According to r2SCAN, Ag2BeF6 (No. 13) has a maximum local moment m_max of 0.57 Bohr magnetons, a spontaneous magnetization of 0.00 T and an energy change from FM to the most stable non-FM ordering of -17 meV per magnetic atom. At the r2SCAN level, Dy2Mn3Co7 (P-3m1) (remark: 4f moments left out; the magnetic order is undecided) shows a maximum local moment m_max of 3.93 Bohr magnetons, a spontaneous magnetization of 1.51 T, a modulus of the electron spin polarization P(EF) of 26 % and an energy change from FM to the most stable non-FM ordering of 4 meV per magnetic atom. According to r2SCAN+U, CuNiCoFeO4 (No. 11) has a maximum local moment m_max of 3.86 Bohr magnetons and an energy change from FM to the most stable non-FM ordering of -66 meV per magnetic atom. At the r2SCAN level, CoGaGe2 (No. 166) (remark: the magnetic order is undecided) shows a maximum local moment m_max of 0.55 Bohr magnetons, a spontaneous magnetization of 0.00 T, a modulus of the electron spin polarization P(EF) of 0.00 % and an energy change from FM to the most stable non-FM ordering of -3 meV per magnetic atom. According to r2SCAN+rVV10, NpPd2Sb (P21/c) has a maximum local moment m_max of 3.71 Bohr magnetons, a spontaneous magnetization of 0.56 T, a modulus of the electron spin polarization P(EF) of 58 % and an energy change from FM to the most stable non-FM ordering of 8 meV per magnetic atom. At the r2SCAN level, Ti2Zn3Si (No. 99) shows a maximum local moment m_max of 0.56 Bohr magnetons, a spontaneous magnetization of 0.00 T, a modulus of the electron spin polarization P(EF) of 0.00 % and an energy change from FM to the most stable non-FM ordering of -14 meV per magnetic atom. At the r2SCAN level, Ba2MnAlN3 (No. 1) shows a maximum local moment m_max of 3.18 Bohr magnetons, a spontaneous magnetization of 0.04 T and an energy change from FM to the most stable non-FM ordering of -132 meV per magnetic atom. At the r2SCAN+rVV10 level, La2V5Sb3 (No. 99) (remark: the magnetic order is undecided) shows a maximum local moment m_max of 2.09 Bohr magnetons, a spontaneous magnetization of 0.07 T and a modulus of the electron spin polarization P(EF) of 31 %. According to r2SCAN, Cs2Cm2O5 (No. 2) (remark: the magnetic order is undecided) has a maximum local moment m_max of 6.16 Bohr magnetons, a spontaneous magnetization of 0.03 T, a modulus of the electron spin polarization P(EF) of 36 % and an energy change from FM to the most stable non-FM ordering of -3 meV per magnetic atom. At the r2SCAN+U level, NaNiVF7 (Imma) shows a maximum local moment m_max of 1.74 Bohr magnetons, a spontaneous magnetization of 0.08 T and an energy change from FM to the most stable non-FM ordering of -9.5 meV per magnetic atom. According to r2SCAN+rVV10, AlO(CO3) (No. 40) has a maximum local moment m_max of 0.68 Bohr magnetons, a spontaneous magnetization of 0.00 T and an energy change from FM to the most stable non-FM ordering of -1 meV per magnetic atom. At the r2SCAN level, LiCa4La6V6O26 (No. 147) (remark: the magnetic order is undecided) shows a maximum local moment m_max of 0.58 Bohr magnetons, a spontaneous magnetization of 0.10 T, a modulus of the electron spin polarization P(EF) of 100 % and an energy change from FM to the most stable non-FM ordering of 2 meV per magnetic atom. According to r2SCAN, Ru3O4 (P-1) has a maximum local moment m_max of 0.77 Bohr magnetons, a spontaneous magnetization of 0.02 T and a modulus of the electron spin polarization P(EF) of 8 %. According to r2SCAN+rVV10, VOSe (No. 12) (remark: the magnetic order is undecided) has a maximum local moment m_max of 1.25 Bohr magnetons, a spontaneous magnetization of 0.27 T, a modulus of the electron spin polarization P(EF) of 72 % and an energy change from FM to the most stable non-FM ordering of 2 meV per magnetic atom. At the r2SCAN level, Hf4CrFeAl6 (No. 164) shows a maximum local moment m_max of 2.80 Bohr magnetons, a spontaneous magnetization of 0.05 T, a modulus of the electron spin polarization P(EF) of 31 % and an energy change from FM to the most stable non-FM ordering of -80 meV per magnetic atom. At the r2SCAN level, Cu3GaO6 (No. 141) shows a maximum local moment m_max of 1.01 Bohr magnetons, a spontaneous magnetization of 0.00 T and an energy change from FM to the most stable non-FM ordering of -11 meV per magnetic atom.